Simulation summary

Ti3Al3Si2C4 in P-3m1, neutral Ti-on-Al antisite (6-fold site), 48-atom cell, from the pure elements by DFT (PBEsol) => defect formation energy -2.7 eV
CmO2 in Fm-3m, Ta substituting for Cm, 1 in 8 by HSE06 hybrid DFT => total magnetic moment per cell 43 μB, highest spin moment of any atom 6.357 μB